First-principles data

DFT-HSE06 gives SrMg₂Bi₂O₈ (R-3) an energy of formation of -1.6 eV per atom.